DFT results

monoclinic ZrO2 in P21/c, carbon replacing oxygen complexed with niobium replacing zirconium, charge 0, spin 1/2, on the O site with 4 Zr at a mean 2.21 Å, about C1 symmetry, nucleus: Nb with 6 O at 1.94 to 2.33 Å and 1 C at 2.01 Å, part of the defect, 2.01 Å from the atom with the most spin by r2SCAN on HSE06 geometries (remark: transition-metal guests' couplings missed their lab check; this charge is never the stable one; in a test radical the isotropic part was over 25% off the all-electron value) → isotropic ⁹³Nb hyperfine coupling a -46.5 MHz, axial ⁹³Nb hyperfine coupling b (A∥ = a + 2b) 4.61 MHz
monoclinic HfO2 in P21/c, La on Hf's site next to Nb on Hf's site, charge +1, spin 1/2, about C1 symmetry, nucleus: Nb with 7 O at 1.87 to 2.27 Å, part of the defect, 4.62 Å from the atom with the most spin by HSE06 (remark: transition-metal guests' couplings missed their lab check) → isotropic ⁹³Nb hyperfine coupling a -0.38 MHz, axial ⁹³Nb hyperfine coupling b (A∥ = a + 2b) 0.21 MHz